Simulation summary

the aqueous equilibrium [Zr(OH)4(H2O)2] + H3P2O7⁻ + H⁺ ⇌ [Zr(P2O7)(H2O)6], ligand, in any protonation state: pyrophosphate by ωB97M-V/SMD//B3LYP-D4 with 12 explicit outer waters (remark: not checked against measurements, and ωB97M-V/SMD's mean absolute error on binding constants is 2.5 log units; a species often fell apart among outer waters) => logarithm of the equilibrium constant (log_10 K) at 25 °C 17.7, standard Gibbs free energy of reaction at 25 °C -101.2 kJ/mol
aqueous equilibrium [WO3(OH)]⁻ + C2H6O2 ⇌ [WO2(C2H4O2)(OH)(H2O)]⁻, ligand, in any protonation state: ethylene glycol by ωB97M-V/SMD//B3LYP-D4 with 12 explicit outer waters plus a DLPNO-CCSD(T) correction found without them (remark: not checked against measurements, and ωB97M-V/SMD's mean absolute error on binding constants is 2.5 log units) => logarithm of the equilibrium constant (log_10 K) at 25 °C 2.9
reaction [Sn(OH)6]²⁻ + C6H6O2 ⇌ [Sn(C6H4O2)(OH)4]²⁻ + 2 H2O in aqueous solution, ligand, in any protonation state: catecholate by DLPNO-CCSD(T)/CBS//B3LYP-D4 plus ωB97M-V/SMD solvation with no outer waters (remark: not checked against measurements, and ωB97M-V/SMD's mean absolute error on binding constants is 9.3 log units) => logarithm of the equilibrium constant (log_10 K) at 25 °C 12.3
aqueous reaction [TaO(OH)4(H2O)]⁻ + C6H6O3 → [TaO(C6H5O3)(OH)3]⁻ + 2 H2O, ligand, in any protonation state: maltolate by ωB97M-V/SMD//B3LYP-D4 with no outer waters (remark: not checked against measurements, and ωB97M-V/SMD's mean absolute error on binding constants is 9.3 log units) => logarithm of the equilibrium constant (log_10 K) at 25 °C 7.9, standard Gibbs free energy of reaction at 25 °C -45.2 kJ/mol
the aqueous equilibrium [Zr(OH)4(H2O)2] + C6H13NO4 ⇌ [Zr(C6H10NO4)(OH)(H2O)2] + 3 H2O, ligand, in any protonation state: bicinate by PBE0-D3(BJ)/SMD//B3LYP-D4 with 12 explicit outer waters (remark: not checked against measurements, and ωB97M-V/SMD's mean absolute error on binding constants is 2.5 log units) => logarithm of the equilibrium constant (log_10 K) at 25 °C 9.3
solution-phase exchange [Ge(C2H4NO2)(OH)4]⁻ + C2H5NO2 ⇄ [Ge(C2H4NO2)2(OH)3]⁻ + H2O (solvent: water), ligand, in any protonation state: glycinate by ωB97M-V/SMD//B3LYP-D4 with no outer waters (remark: not checked against measurements, and ωB97M-V/SMD's mean absolute error on binding constants is 9.3 log units) => logarithm of the equilibrium constant (log_10 K) at 25 °C 0.2, standard Gibbs free energy of reaction at 25 °C -0.9 kJ/mol
reaction [Hf(OH)4(H2O)2] + C8H6O4 ⇌ [Hf(C8H4O4)(OH)2(H2O)3] + H2O in aqueous solution, ligand, in any protonation state: phthalate by PBE0-D3(BJ)/SMD//B3LYP-D4 with 12 explicit outer waters (remark: not checked against measurements, and ωB97M-V/SMD's mean absolute error on binding constants is 2.5 log units) => logarithm of the equilibrium constant (log_10 K) at 25 °C 4.8
the aqueous equilibrium [Hf(OH)2(H2O)6]²⁺ + C6H6O ⇌ [Hf(C6H5O)(OH)(H2O)6]²⁺ + H2O, ligand, in any protonation state: phenolate by ωB97M-V/SMD//B3LYP-D4 with no outer waters (remark: not checked against measurements, and ωB97M-V/SMD's mean absolute error on binding constants is 9.3 log units) => logarithm of the equilibrium constant (log_10 K) at 25 °C 0.8, standard Gibbs free energy of reaction at 25 °C -4.4 kJ/mol
conversion of [Hf(OH)2(H2O)6]²⁺ to [Hf(C6H4O2)(H2O)6]²⁺ in water with uptake of one C6H6O2 and loss of 2 H2O, ligand, in any protonation state: catecholate by ωB97M-V/SMD//B3LYP-D4 with no outer waters (remark: not checked against measurements, and ωB97M-V/SMD's mean absolute error on binding constants is 9.3 log units) => logarithm of the equilibrium constant (log_10 K) at 25 °C 4.8, standard Gibbs free energy of reaction at 25 °C -27.6 kJ/mol
the aqueous equilibrium [TeO(OH)2(H2O)] + C2H2O4 ⇌ [Te(C2HO4)(OH)3] + H2O, ligand, in any protonation state: oxalate by ωB97M-V/C-PCM//B3LYP-D4 with no outer waters (remark: not checked against measurements, and ωB97M-V/SMD's mean absolute error on binding constants is 9.3 log units) => logarithm of the equilibrium constant (log_10 K) at 25 °C 4.8
[SiO2(OH)2]²⁻(aq) + C9H7NO(aq) ⇌ [SiO2(C9H6NO)(OH)]²⁻(aq) + H2O, ligand, in any protonation state: 8-hydroxyquinolinate by ωB97M-V/C-PCM//B3LYP-D4 with no outer waters (remark: not checked against measurements, and ωB97M-V/SMD's mean absolute error on binding constants is 9.3 log units) => logarithm of the equilibrium constant (log_10 K) at 25 °C -1.9
the aqueous equilibrium [WO4]²⁻ + C6H6O ⇌ [WO3(C6H5O)(OH)]²⁻, ligand, in any protonation state: phenolate by ωB97M-V/SMD//B3LYP-D4 with 12 explicit outer waters (remark: not checked against measurements, and ωB97M-V/SMD's mean absolute error on binding constants is 2.5 log units) => logarithm of the equilibrium constant (log_10 K) at 25 °C -3.2, standard Gibbs free energy of reaction at 25 °C 18.2 kJ/mol
the aqueous equilibrium [TaO(OH)4(H2O)]⁻ + C4H6O5 ⇌ [Ta(C4H3O5)(OH)3]⁻ + 3 H2O, ligand, in any protonation state: L-malate by r2SCAN-D4/SMD//B3LYP-D4 with no outer waters (remark: not checked against measurements, and ωB97M-V/SMD's mean absolute error on binding constants is 9.3 log units) => logarithm of the equilibrium constant (log_10 K) at 25 °C 18.1
reaction [Hf(OH)4(H2O)2] + C7H6O3 ⇌ [Hf(C7H4O3)(OH)2(H2O)3] + H2O in aqueous solution, ligand, in any protonation state: salicylate by r2SCAN-D4/SMD//B3LYP-D4 with no outer waters (remark: not checked against measurements, and ωB97M-V/SMD's mean absolute error on binding constants is 9.3 log units) => logarithm of the equilibrium constant (log_10 K) at 25 °C 4.3
the aqueous equilibrium [MoO(OH)3(H2O)] + NO3⁻ + H⁺ ⇌ [MoO(NO3)(OH)2(H2O)2], ligand, in any protonation state: nitrate by r2SCAN-D4/SMD//B3LYP-D4 with 12 explicit outer waters (remark: not checked against measurements, and ωB97M-V/SMD's mean absolute error on binding constants is 2.5 log units) => logarithm of the equilibrium constant (log_10 K) at 25 °C -1.0
solution-phase exchange [Ge(OH)5]⁻ + C6H6O ⇄ [Ge(C6H5O)(OH)4]⁻ + H2O (solvent: water), ligand, in any protonation state: phenolate by ωB97M-V/SMD//B3LYP-D4 with 12 explicit outer waters (remark: not checked against measurements, and ωB97M-V/SMD's mean absolute error on binding constants is 2.5 log units) => logarithm of the equilibrium constant (log_10 K) at 25 °C 1.0, standard Gibbs free energy of reaction at 25 °C -5.9 kJ/mol
aqueous-phase complexation reaction TaO(OH)3(H2O)2 + C9H7NO ⇌ Ta(C9H6NO)(OH)4 + 2 H2O, ligand, in any protonation state: 8-hydroxyquinolinate by r2SCAN-D4/SMD//B3LYP-D4 with 12 explicit outer waters (remark: not checked against measurements, and ωB97M-V/SMD's mean absolute error on binding constants is 2.5 log units) => logarithm of the equilibrium constant (log_10 K) at 25 °C 8.9
[MoO3(C3H2O4)(H2O)]²⁻(aq) + C3H4O4(aq) ⇌ [MoO2(C3H2O4)(C3H3O4)(OH)]²⁻(aq) + H2O, ligand, in any protonation state: malonate by ωB97M-V/SMD//B3LYP-D4 with 12 explicit outer waters (remark: not checked against measurements, and ωB97M-V/SMD's mean absolute error on binding constants is 2.5 log units) => logarithm of the equilibrium constant (log_10 K) at 25 °C -2.2, standard Gibbs free energy of reaction at 25 °C 12.3 kJ/mol
aqueous-phase complexation reaction Hf(OH)4(H2O)2 + C7H5NO4 ⇌ Hf(C7H3NO4)(OH)2(H2O)2 + 2 H2O, ligand, in any protonation state: dipicolinate by LC-ωPBE-D3(BJ)/SMD//B3LYP-D4 with no outer waters (remark: not checked against measurements, and ωB97M-V/SMD's mean absolute error on binding constants is 9.3 log units) => logarithm of the equilibrium constant (log_10 K) at 25 °C 20.2
aqueous-phase complexation reaction Zr(OH)4(H2O)2 + C4H7NO4 ⇌ Zr(C4H5NO4)(OH)2(H2O)2 + 2 H2O, ligand, in any protonation state: L-aspartate by DLPNO-CCSD(T)/CBS//B3LYP-D4 plus ωB97M-V/SMD solvation with no outer waters (remark: not checked against measurements, and ωB97M-V/SMD's mean absolute error on binding constants is 9.3 log units) => logarithm of the equilibrium constant (log_10 K) at 25 °C 10.0
[TiO(H2O)5]²⁺(aq) + C2H4O3(aq) ⇌ [Ti(C2H3O3)(OH)(H2O)4]²⁺(aq) + H2O, ligand, in any protonation state: glycolate by DLPNO-CCSD(T)/CBS//B3LYP-D4 plus ωB97M-V/SMD solvation with no outer waters (remark: not checked against measurements, and ωB97M-V/SMD's mean absolute error on binding constants is 9.3 log units) => logarithm of the equilibrium constant (log_10 K) at 25 °C -9.3
[Zr(OH)2(H2O)6]²⁺(aq) + C6H6O(aq) ⇌ [Zr(C6H5O)(OH)(H2O)6]²⁺(aq) + H2O, ligand, in any protonation state: phenolate by r2SCAN-D4/SMD//B3LYP-D4 with no outer waters (remark: not checked against measurements, and ωB97M-V/SMD's mean absolute error on binding constants is 9.3 log units) => logarithm of the equilibrium constant (log_10 K) at 25 °C 0.9
reaction [Zr(OH)4(H2O)2] + C6H6O ⇌ [Zr(C6H5O)(OH)3(H2O)2] + H2O in aqueous solution, ligand, in any protonation state: phenolate by PBE0-D3(BJ)/SMD//B3LYP-D4 with 12 explicit outer waters (remark: not checked against measurements, and ωB97M-V/SMD's mean absolute error on binding constants is 2.5 log units) => logarithm of the equilibrium constant (log_10 K) at 25 °C 3.3
the aqueous equilibrium [TiO(H2O)5]²⁺ + C3H6O3 ⇌ [Ti(C3H5O3)(OH)(H2O)3]²⁺ + 2 H2O, ligand, in any protonation state: L-lactate by LC-ωPBE-D3(BJ)/SMD//B3LYP-D4 with no outer waters (remark: not checked against measurements, and ωB97M-V/SMD's mean absolute error on binding constants is 9.3 log units) => logarithm of the equilibrium constant (log_10 K) at 25 °C -0.6
reaction [Sb(OH)3] + H4SiO4 ⇌ [Sb(H3SiO4)(OH)2] + H2O in aqueous solution, ligand, in any protonation state: silicate by r2SCAN-D4/SMD//B3LYP-D4 with 12 explicit outer waters (remark: not checked against measurements, and ωB97M-V/SMD's mean absolute error on binding constants is 2.5 log units) => logarithm of the equilibrium constant (log_10 K) at 25 °C 0.0
conversion of [Zr(OH)2(H2O)6]²⁺ to [Zr(C10H14N2O8)(H2O)2]²⁺ in water with uptake of one C10H16N2O8 and loss of 6 H2O, ligand, in any protonation state: ethylenediaminetetraacetate by r2SCAN-D4/SMD//B3LYP-D4 with no outer waters (remark: not checked against measurements, and ωB97M-V/SMD's mean absolute error on binding constants is 9.3 log units) => logarithm of the equilibrium constant (log_10 K) at 25 °C 17.4
solution-phase exchange [TaO(C2H4NO2)(OH)3]⁻ + C2H5NO2 ⇄ [TaO(C2H4NO2)2(OH)2]⁻ + H2O (solvent: water), ligand, in any protonation state: glycinate by LC-ωPBE-D3(BJ)/SMD//B3LYP-D4 with no outer waters (remark: not checked against measurements, and ωB97M-V/SMD's mean absolute error on binding constants is 9.3 log units) => logarithm of the equilibrium constant (log_10 K) at 25 °C -0.4
reaction [CrO2(OH)2] + H3PO4 ⇌ [CrO3(H3PO4)] + H2O in aqueous solution, ligand, in any protonation state: phosphate by PBE0-D3(BJ)/SMD//B3LYP-D4 with no outer waters (remark: not checked against measurements, and ωB97M-V/SMD's mean absolute error on binding constants is 9.3 log units) => logarithm of the equilibrium constant (log_10 K) at 25 °C -1.4
aqueous-phase complexation reaction Hf(OH)4(H2O)2 + C3H7NO3 ⇌ Hf(C3H6NO3)(OH)3(H2O) + 2 H2O, ligand, in any protonation state: L-serinate by LC-ωPBE-D3(BJ)/SMD//B3LYP-D4 with no outer waters (remark: not checked against measurements, and ωB97M-V/SMD's mean absolute error on binding constants is 9.3 log units) => logarithm of the equilibrium constant (log_10 K) at 25 °C 4.4
the aqueous equilibrium [WO4]²⁻ + C6H5NO2 ⇌ [WO3(C6H4NO2)(OH)]²⁻, ligand, in any protonation state: picolinate by ωB97M-V/SMD//B3LYP-D4 with 12 explicit outer waters (remark: not checked against measurements, and ωB97M-V/SMD's mean absolute error on binding constants is 2.5 log units) => logarithm of the equilibrium constant (log_10 K) at 25 °C 4.3, standard Gibbs free energy of reaction at 25 °C -24.4 kJ/mol
aqueous-phase complexation reaction WO(OH)3(H2O)2 + C6H6O2 ⇌ WO(C6H4O2)(OH)(H2O)2 + 2 H2O, ligand, in any protonation state: catecholate by PBE0-D3(BJ)/SMD//B3LYP-D4 with 12 explicit outer waters (remark: not checked against measurements, and ωB97M-V/SMD's mean absolute error on binding constants is 2.5 log units) => logarithm of the equilibrium constant (log_10 K) at 25 °C 7.4
the aqueous equilibrium [Hf(C2H4NO2)(OH)5]²⁻ + C2H5NO2 ⇌ [Hf(C2H4NO2)2(OH)4]²⁻ + H2O, ligand, in any protonation state: glycinate by ωB97M-V/SMD//B3LYP-D4 with no outer waters (remark: not checked against measurements, and ωB97M-V/SMD's mean absolute error on binding constants is 9.3 log units) => logarithm of the equilibrium constant (log_10 K) at 25 °C 3.2, standard Gibbs free energy of reaction at 25 °C -18.0 kJ/mol